Computed values

* monoclinic CuCo2MnN in P2/m, Cr_Cu, 1 in 6: GGA-PBEsol (remark: doubtful) D(E) averaged from about 0.4 eV below to about 0.4 eV above E_F 0.942 states/eV per atom, spin polarization near the Fermi level -22.33 %, net spin magnetisation per cell 19.53 μB, highest spin magnetic moment among all atomic sites 2.273 μB
* trigonal Sn3AuCa3Ge2 in P31m, Sc_Ca, 1 in 9: SCAN D(E) averaged from about 0.4 eV below to about 0.4 eV above E_F 0.380 states/eV per atom
* orthorhombic Zn13Au3 in Amm2: MS0 (remark: doubtful) D(E) averaged from about 0.4 eV below to about 0.4 eV above E_F 0.264 states/eV per atom
* tetragonal ZnIr3W2 in P4/mmm, Ga_Zn, 1 in 4: r2SCAN+SOC D(E) averaged from about 0.4 eV below to about 0.4 eV above E_F 0.423 states/eV per atom